Within DFT (r2SCAN), arsenic-site lead (Pb$_{As}$) in Rb$_2$AsP$_2$ in Fmmm, no. 69 (1 in 6) (remark: doubtful: the moment doesn't fit the electron count, so bands are partly filled on this k-mesh) is found to have a net μ$_{spin}$ per cell of 0.703 Bohr magnetons and a largest local magnetic moment (spin contribution) of 0.109 Bohr magnetons. Bismuth-site cadmium (Cd$_{Bi}$) in NbBiMnO$_5$ in P1, no. 1 (1 in 4) was studied in WC, where its net μ$_{spin}$ per cell equals 1 Bohr magnetons and its largest local magnetic moment (spin contribution) equals 4.507 Bohr magnetons. Oxygen-site fluorine (F$_{O}$) in RbCs$_2$OCl in Cmcm, no. 63 (1 in 6) was studied in HSE06+SOC (remark: doubtful), where its net μ$_{spin}$ per cell equals 1 Bohr magnetons. Chlorine-site sulfur (S$_{Cl}$) in La$_2$CN$_3$Cl in Cmmm, no. 65 (1 in 4) was studied in DFT (r2SCAN) (remark: doubtful), where its net μ$_{spin}$ per cell equals 0.333 Bohr magnetons and its largest local magnetic moment (spin contribution) equals 0.078 Bohr magnetons. Within MS0, a neutral aluminum vacancy defect (Vac$_{Al}$) in sodalite-type Al$_6$Cd$_4$O$_{12}$S (46-atom cell) is found to have a net μ$_{spin}$ per cell of 3.001 Bohr magnetons and a largest local magnetic moment (spin contribution) of 0.565 Bohr magnetons. Pt substituting for B in w-BN in P63mc (1 in 24) was studied in DFT (PBEsol), where its net μ$_{spin}$ per cell equals 0.999 Bohr magnetons and its largest local magnetic moment (spin contribution) equals 0.435 Bohr magnetons. A neutral native gold interstitial (Au$_{i}$) in AuMnO$_3$ in P2$_1$/m, no. 11 (30-atom cell) was studied in r2SCAN+rVV10 (remark: not the ground state), where its net μ$_{spin}$ per cell equals 25 Bohr magnetons and its largest local magnetic moment (spin contribution) equals 3.991 Bohr magnetons. Within DFT (r2SCAN), mercury-site arsenic (As$_{Hg}$) in stannite HgCu$_2$GeS$_4$ in I$\bar{4}$2m, no. 121 (1 in 4) (remark: doubtful) is found to have a net μ$_{spin}$ per cell of 0.185 Bohr magnetons and a largest local magnetic moment (spin contribution) of 0.065 Bohr magnetons. Within AM05, indium-site chromium (Cr$_{In}$) in 2H-indium arsenide (1 in 18) (remark: doubtful: the moment doesn't fit the electron count, so bands are partly filled on this k-mesh) is found to have a net μ$_{spin}$ per cell of 2.75 Bohr magnetons and a largest local magnetic moment (spin contribution) of 3.044 Bohr magnetons. Within DFT (r2SCAN), selenium-site arsenic (As$_{Se}$) in FeRbSe$_2$ in C2/c, no. 15 (1 in 16) is found to have a net μ$_{spin}$ per cell of 1 Bohr magnetons and a largest local magnetic moment (spin contribution) of 3.428 Bohr magnetons. Within BEEF-vdW, silver-site calcium (Ca$_{Ag}$) in AgBC$_4$N$_4$ (silver tetracyanoborate) in P$\bar{4}$3m, no. 215 (1 in 4) is found to have a net μ$_{spin}$ per cell of 0.997 Bohr magnetons and a largest local magnetic moment (spin contribution) of 0.088 Bohr magnetons. Within r2SCAN+D3(BJ)-ATM, a neutral sulfur vacancy defect (Vac$_{S}$) (site 4 of 7) in Mo$_2$Ti$_2$S$_7$Te in P3m1, no. 156 (36-atom cell) (remark: doubtful) is found to have a net μ$_{spin}$ per cell of 2.364 Bohr magnetons. Neutral antimony on the gallium site (Sb$_{Ga}$) (site 4 of 7) in Ga$_7$As$_3$Sb$_4$ in Cm, no. 8 (42-atom cell) was studied in optPBE-vdW (remark: doubtful), where its net μ$_{spin}$ per cell equals 0.235 Bohr magnetons and its largest local magnetic moment (spin contribution) equals 0.033 Bohr magnetons. Tin-site aluminum (Al$_{Sn}$) (site 2 of 2) in SnF$_3$ in Fm$\bar{3}$m, no. 225 (1 in 8) was studied in mBEEF (remark: doubtful), where its net μ$_{spin}$ per cell equals 0.111 Bohr magnetons and its largest local magnetic moment (spin contribution) equals 0.053 Bohr magnetons. Neutral silver on the indium site (Ag$_{In}$) (site 2 of 2) in In$_2$AgNaTe$_4$ in I$\bar{4}$, no. 82 (32-atom cell) was studied in DFT (PBEsol) (remark: doubtful: the moment doesn't fit the electron count, so bands are partly filled on this k-mesh), where its net μ$_{spin}$ per cell equals 0.520 Bohr magnetons and its largest local magnetic moment (spin contribution) equals 0.040 Bohr magnetons. Aluminum-site germanium (Ge$_{Al}$) in AlMnF$_5$ in Cmcm, no. 63 (1 in 6) was studied in DFT (r2SCAN) (remark: doubtful: the run may have ended in a false, metastable or unconverged electronic or spin state), where its net μ$_{spin}$ per cell equals 31 Bohr magnetons. Within DFT (r2SCAN), tantalum-site molybdenum (Mo$_{Ta}$) in wolframite indium tantalate in P2/c, no. 13 (1 in 4) is found to have a net μ$_{spin}$ per cell of 1 Bohr magnetons and a largest local magnetic moment (spin contribution) of 0.568 Bohr magnetons. Within AM05+U, Ni substituting for Zn in ZnO in I4cm (1 in 16) is found to have a net μ$_{spin}$ per cell of 2.001 Bohr magnetons and a largest local magnetic moment (spin contribution) of 1.790 Bohr magnetons. Within r2SCAN+rVV10, rhodium-site palladium (Pd$_{Rh}$) in RhAgF$_4$ in Cmmm, no. 65 (25% Pd) (remark: doubtful) is found to have a net μ$_{spin}$ per cell of 1 Bohr magnetons. Tungsten-site bismuth (Bi$_{W}$) (site 1 of 3) in ordered WSe$_{0.5}$Te$_{1.5}$ in P$\bar{6}$m2, no. 187 (1 in 12) was studied in DFT (r2SCAN) (remark: doubtful: the moment doesn't fit the electron count, so bands are partly filled on this k-mesh), where its net μ$_{spin}$ per cell equals 0.730 Bohr magnetons and its largest local magnetic moment (spin contribution) equals 0.248 Bohr magnetons. The neutral hydrogen interstitial (H$_{i}$) in Fe$_3$Ti$_2$Sb$_2$ in R3m, no. 160 (28-atom cell) was studied in DFT (r2SCAN) (remark: doubtful: the moment doesn't fit the electron count, so bands are partly filled on this k-mesh), where its net μ$_{spin}$ per cell equals 14.11 Bohr magnetons and its largest local magnetic moment (spin contribution) equals 2.447 Bohr magnetons. A neutral scandium vacancy defect (Vac$_{Sc}$) (site 2 of 3) in InSc$_6$YN$_8$ in P4/mmm, no. 123 (32-atom cell) was studied in DFT (PBEsol) (remark: doubtful), where its net μ$_{spin}$ per cell equals 0.470 Bohr magnetons and its largest local magnetic moment (spin contribution) equals 0.071 Bohr magnetons. Selenium-site arsenic (As$_{Se}$) (next to 1 Cr, 3 Na and 2 Sc) in CrScNa$_2$Se$_4$ in P2/m, no. 10 (1 in 16) was studied in DFT (LDA), where its net μ$_{spin}$ per cell equals 11 Bohr magnetons and its largest local magnetic moment (spin contribution) equals 2.975 Bohr magnetons. P substituting for S (5-fold site) in RbAlS2 in Ama2 (1 in 16) was studied in r2SCAN+D3(BJ), where its net μ$_{spin}$ per cell equals 1 Bohr magnetons and its largest local magnetic moment (spin contribution) equals 0.445 Bohr magnetons. Sulfur-site arsenic (As$_{S}$) in Zn$_4$O$_3$S in I$\bar{4}$2m, no. 121 (1 in 4) was studied in DFT (r2SCAN) (remark: doubtful), where its net μ$_{spin}$ per cell equals 0.333 Bohr magnetons and its largest local magnetic moment (spin contribution) equals 0.099 Bohr magnetons. A neutral Al vacancy in CsAlCl4 in Pnma (24-atom cell) was studied in DD-RSH-CAM, where its net μ$_{spin}$ per cell equals 1 Bohr magnetons and its largest local magnetic moment (spin contribution) equals 0.404 Bohr magnetons. Rh substituting for Ca in Ca2SnO4 in Pbam (1 in 8) was studied in vdW-DF-cx, where its net μ$_{spin}$ per cell equals 3 Bohr magnetons and its largest local magnetic moment (spin contribution) equals 2.200 Bohr magnetons. Sulfur-site arsenic (As$_{S}$) (site 1 of 2) in GaSH in P1, no. 1 (1 in 8) was studied in DFT (LDA) (remark: doubtful: the moment doesn't fit the electron count, so bands are partly filled on this k-mesh), where its net μ$_{spin}$ per cell equals 0.885 Bohr magnetons and its largest local magnetic moment (spin contribution) equals 0.162 Bohr magnetons. Within optB88-vdW, oxygen-site phosphorus (P$_{O}$) in WRb$_3$O$_3$F$_3$ in R3, no. 146 (1 in 9) is found to have a net μ$_{spin}$ per cell of 1 Bohr magnetons and a largest local magnetic moment (spin contribution) of 0.717 Bohr magnetons. Within hybrid DFT (HSE06), Sr substituting for Ba in Ba2IrCuO6 in I4/m (1 in 6) (remark: not the ground state) is found to have a net μ$_{spin}$ per cell of 12 Bohr magnetons and a largest local magnetic moment (spin contribution) of 1.422 Bohr magnetons. Cd substituting for Al (site 2 of 2) in InAl2N3 in R3 (1 in 8) was studied in DFT (PBEsol) (remark: doubtful: the moment doesn't fit the electron count, so bands are partly filled on this k-mesh), where its net μ$_{spin}$ per cell equals 0.749 Bohr magnetons and its largest local magnetic moment (spin contribution) equals 0.190 Bohr magnetons. Selenium-site arsenic (As$_{Se}$) (site 5 of 5) in Cd$_3$Mg$_3$Se$_5$Te in P3m1, no. 156 (1 in 20) was studied in DFT (PBEsol) (remark: doubtful: the moment doesn't fit the electron count, so bands are partly filled on this k-mesh), where its net μ$_{spin}$ per cell equals 0.556 Bohr magnetons and its largest local magnetic moment (spin contribution) equals 0.208 Bohr magnetons.